Calculated properties

monoclinic Ba<sub>2</sub>SrSnSe<sub>3</sub>S in Pm, #6 by hybrid DFT (HSE06) -> calculated bandgap energy 2.41 eV